Computed values

Se-site Br in free-standing 2H-WSe₂ single layer by rev-vdW-DF2 => thermodynamically stable charge state with the Fermi level at mid-gap 1 e
substitutional Br on the Se site in freestanding GaSe monolayer by dielectric-dependent range-separated hybrid r2SCAN => thermodynamically stable charge state with the Fermi level at mid-gap 1 e, highest stable charge state 1 e, most negative stable charge state -1 e
S-site Hf in free-standing 2H-WS₂ single layer by dielectric-dependent range-separated hybrid r2SCAN => thermodynamically stable charge state with the Fermi level at mid-gap 0.00 e, highest stable charge state 1 e, most negative stable charge state 0.00 e
Co on Hf's site in free-standing monolayer 1T-HfS2 by dielectric-dependent range-separated hybrid r2SCAN (remark: a charge is only barely stable) => thermodynamically stable charge state with the Fermi level at mid-gap -1 e, highest stable charge state 2 e, most negative stable charge state -2 e
(O₂)_N in free-standing monolayer h-BN by dielectric-dependent range-separated hybrid r2SCAN => thermodynamically stable charge state with the Fermi level at mid-gap -1 e, highest stable charge state 1 e, most negative stable charge state -1 e
adatom of F on free-standing puckered monolayer GeS by r2SCAN+rVV10 => thermodynamically stable charge state with the Fermi level at mid-gap -1 e
Au adatom on free-standing monolayer 2H-WTe₂ by DFT-HSE06 (remark: a further charge may be stable) => thermodynamically stable charge state with the Fermi level at mid-gap 0.00 e, highest stable charge state 1 e, most negative stable charge state -1 e
Ta_Mo in free-standing monolayer Janus 2H-MoSSe by dielectric-dependent range-separated hybrid r2SCAN => thermodynamically stable charge state with the Fermi level at mid-gap -1 e, highest stable charge state 1 e, most negative stable charge state -1 e
Fe-doped 2H-MoS₂ monolayer (free-standing) with Fe replacing Mo and a neighbouring adsorbed H atom by dielectric-dependent range-separated hybrid r2SCAN => thermodynamically stable charge state with the Fermi level at mid-gap 0.00 e, highest stable charge state 1 e, most negative stable charge state -1 e
free-standing single layer of InSe with one In atom missing by dielectric-dependent range-separated hybrid r2SCAN => thermodynamically stable charge state with the Fermi level at mid-gap -1 e, highest stable charge state 1 e, most negative stable charge state -1 e
Mo-site Ir in free-standing 2H-MoTe₂ single layer by DFT-HSE06 => thermodynamically stable charge state with the Fermi level at mid-gap 0.00 e, highest stable charge state 1 e, most negative stable charge state -1 e
O atom adsorbed on the surface of a freestanding 1T-HfSe₂ monolayer by dielectric-dependent range-separated hybrid r2SCAN => thermodynamically stable charge state with the Fermi level at mid-gap 0.00 e, highest stable charge state 0.00 e, most negative stable charge state -2 e
Se vacancy filled by NH in a freestanding 2H-MoSe₂ monolayer by rev-vdW-DF2 => thermodynamically stable charge state with the Fermi level at mid-gap 0.00 e
I on P's site in free-standing monolayer phosphorene by DFT-HSE06 => thermodynamically stable charge state with the Fermi level at mid-gap 0.00 e, only stable charge state q 0.00 e
substitutional C on the Te site in freestanding GaTe monolayer by dielectric-dependent range-separated hybrid r2SCAN (remark: a charge is only barely stable) => thermodynamically stable charge state with the Fermi level at mid-gap -1 e, highest stable charge state 1 e, most negative stable charge state -1 e
an adatom of O on free-standing monolayer ZrNCl (β) by dielectric-dependent range-separated hybrid r2SCAN => thermodynamically stable charge state with the Fermi level at mid-gap 0.00 e, highest stable charge state 0.00 e, most negative stable charge state -2 e
a vacancy of Pd in free-standing monolayer PdSe2 (pentagonal) by dielectric-dependent range-separated hybrid r2SCAN (remark: a charge is only barely stable) => thermodynamically stable charge state with the Fermi level at mid-gap 0.00 e, highest stable charge state 1 e, most negative stable charge state -2 e
As on Sn's site in free-standing monolayer 1T-SnS2 by DFT-HSE06 => thermodynamically stable charge state with the Fermi level at mid-gap 0.00 e, highest stable charge state 1 e, most negative stable charge state -1 e
vanadium on W's site in free-standing monolayer WSSe (Janus 2H) by dielectric-dependent range-separated hybrid r2SCAN => thermodynamically stable charge state with the Fermi level at mid-gap -1 e, highest stable charge state 1 e, most negative stable charge state -1 e
Pt-substitutional Re in freestanding ML 1T-PtSe₂ by r2SCAN+rVV10 => thermodynamically stable charge state with the Fermi level at mid-gap 0.00 e